Simulation summary

hcp Ar [P6₃/mmc] (at 2 GPa) was studied in rVV10, where its calculated bandgap equals 8.68 eV. In experiments on Ar (solid) at ambient pressure, the band gap is 14.2 eV (direct). Within r2SCANh, Hf₃TeS₂H₃Br₃ [Cm] is found to have a calculated bandgap of 2.71 eV. Mo₂CaO₄ [I4₁/amd] ([100] axis strained by +3.6%, remaining dimensions unchanged) was studied in HSE06, where its calculated bandgap equals 2.17 eV. wurtzite CdS (sheared by +1.5% between the [0001] and [11̄00] axes) was studied in DSH, where its calculated bandgap equals 2.57 eV. In the lab, unstrained CdS (P63mc) shows a band gap of 2.53 eV (298 K). Within PBEsol, HgPt₄ [R3̄m] is found to have a calculated bandgap of 0.00 eV. Within OFR2, SnPbSSe [R3̄m] (under biaxial strain of -3% in the (0001) plane, other dimensions fixed) is found to have a calculated bandgap of 0.00 eV. Within HSE06, TlLiCs₂Cl₆ [Fm3̄m] (under biaxial strain of +1.5% in the (001) plane, other dimensions fixed) is found to have a calculated bandgap of 2.81 eV. Si₁₃C [I4̄m2] was studied in HSE06, where its calculated bandgap equals 0.37 eV.